| compound | system | method | remark | Al 2p3/2 BE (vs. E_vac, one-point calibration to experiment) [eV] |
|---|---|---|---|---|
| hydroxylated α-Al2O3(0001) slab carrying 15.3 bridging OH groups per square nanometer of surface | surface Al atom (bonded to 6 O; 0.9 Å below the surface's top heavy atom; one of 7 alike) | PBEsol ΔSCF on r2SCAN+rVV10 geometries | its calibration, in a metal, may not carry over | 77.24 |